First-principles data

| compound | symmetry | case | theory | remark | isotropic HFCC of gold-197 [MHz] | b(¹⁹⁷Au) (A∥ = A_iso + 2b) [MHz] |
|---|---|---|---|---|---|---|
| diamond cubic Si | Fd-3m | Au on Si's site next to interstitial vanadium (V, which isn't a vacancy), charge 0, spin 1, about C3v symmetry, nucleus: Au with 4 Si at 2.34 to 2.44 Å and 1 V at 2.58 Å, part of the defect, 2.58 Å from the atom with the most spin | PBEsol on HSE06 geometries | transition-metal guests' couplings missed their lab check | -9.36 | -0.89 |